Within r²SCAN+rVV10, a surface Al atom (bonded to F and 4 O; 2.0 Å below the surface's top heavy atom) of F-terminated amorphous Al2O3 (7.2 F nm⁻²) (remark: one small patch, and a learned potential made the glass; the surface is metastable, as it has a lower form) is found to have an aluminum–fluorine bond length of 1.78 Å, a length of the shortest aluminum–oxygen bond of 1.80 Å and a length of the longest aluminum–oxygen bond of 1.88 Å.